Crystal & Symmetry & System & Method & Result \\
\hline
Mn$_2$MoN & R3m & -2% biaxial strain in the (11-20) plane & PBEsol+DMFT & calculated energy gap 0.00 eV \\
Au$_5$Cu$_5$Sn$_2$ & P2 & - & HSE06 & average volume per atom 16.1 Å³/atom \\
Cd2PCl & R3m & - & PBEsol & average volume per atom 27.2 Å³/atom \\
BaNa2HfSe4 & I-42m & - & PBEsol & ε$_s$ 12.5 \\